Simulation summary

A sheet of Sb2SeTe2 (No. 160) (1L) was studied in HSE (remark: doubtful), where its electron affinity equals 4.5 eV.
The (110) surface of gallium monoarsenide (film 6.1 angstroms in thickness) was studied in SCAN, where its electron affinity equals 4.7 eV. Measurements on it find an electron affinity of 4.07 eV (single crystal, (110) face, photoelectric threshold minus gap).
The (100) surface of ordered Si0.5Ge0.5C (No. 115) (hydrogen-terminated film, 7.9 Å thick) was studied in HSE06@PBE, where its electron affinity equals 2.3 eV.
Within GGA-PBEsol, the (10-10) surface of ZnRbBr3 (No. 194) (film 19.1 angstroms in thickness) is found to have an electron affinity of 2.5 eV.
Within r²SCAN, the (110) surface of gallium(III) antimonide (film 4.4 angstroms in thickness) is found to have an electron affinity of 3.9 eV. As measured, it has an electron affinity of 4.06 eV (single crystal, (110) face, photoelectric threshold minus gap).
Within GGA-PBEsol, the (110) surface of ordered Sn0.5Si0.5O2 (No. 20) (film 5.1 angstroms in thickness) is found to have an electron affinity of 5.6 eV.
Within GGA-PBEsol, the (0001) surface of Ba3GaN3 (P63/m) (5.7 Å film) is found to have an electron affinity of 1.9 eV.
Within GGA-PBE, the (010) surface of ordered Ge0.5SiSn0.5C (No. 8) (film 3.4 angstroms in thickness) is found to have an electron affinity of 3.6 eV.
A sheet of Bi3SbSeTe5 (No. 6) (1L) was studied in PBE+D3(BJ) (remark: doubtful), where its electron affinity equals 4.3 eV.
The (111) surface of elemental silicon (hydrogen-terminated film, 15.7 Å thick) was studied in SCAN, where its electron affinity equals 3.8 eV.
The (11-20) surface of SnPb4S2Te3 (No. 166) (film 8.8 angstroms in thickness) was studied in GGA-PBEsol, where its electron affinity equals 3.8 eV.
The (11-20) surface of CuPt-type In0.5Al0.5P (film 4.0 angstroms in thickness) was studied in HSE06@PBE, where its electron affinity equals 3.4 eV.
The (11-20) surface of lithium borocarbide (No. 194) (film 5.5 angstroms in thickness) was studied in DFT-LDA, where its electron affinity equals 3.7 eV.
The (11-20) surface of ordered Mg2Si0.5Ge0.5 (No. 166) (film 9.0 angstroms in thickness) was studied in GGA-PBEsol, where its electron affinity equals 3.4 eV.
The (11-20) surface of CuPt-ordered In0.5Ga0.5As (film 6.3 angstroms in thickness) was studied in DFT-LDA, where its electron affinity equals 4.8 eV.
Within PBE+D3(BJ), the (010) surface of ordered Mg0.25Cd0.25Zn0.5O (No. 8) (film 6.6 angstroms in thickness) is found to have an electron affinity of 4.2 eV.
Within HSE, a sheet of In6TeSe2S3 (No. 8) (2-layer slab) (remark: doubtful) is found to have an electron affinity of 4.6 eV.
Within SCAN, the (11-20) surface of Sn2KAsBr2 (No. 187) (film 4.2 angstroms in thickness) is found to have an electron affinity of 3.2 eV.
Within PW91, the (11-20) surface of ordered Sc0.5In0.5N (No. 156) (film 7.1 angstroms in thickness) is found to have an electron affinity of 3.3 eV.
The (001) surface of GeSi3 (P2/m) (6.7 Å film, hydrogen-capped) was studied in GGA-PBE, where its electron affinity equals 3.4 eV.
The (11-20) surface of CdPbSeTe (No. 160) (film 8.5 angstroms in thickness) was studied in DFT-LDA, where its electron affinity equals 4.1 eV.
The (110) surface of LiMgAs (F-43m) (11.0 Å film) was studied in r²SCAN, where its electron affinity equals 2.9 eV.
Within DFT-LDA, the (010) surface of ordered Hf0.5Zr0.5O2 (No. 7) (film 15.1 angstroms in thickness) is found to have an electron affinity of 3.8 eV.
Within vdW-DF, the (010) surface of AlGaSe3 (No. 8) (film 7.6 angstroms in thickness) is found to have an electron affinity of 4.2 eV.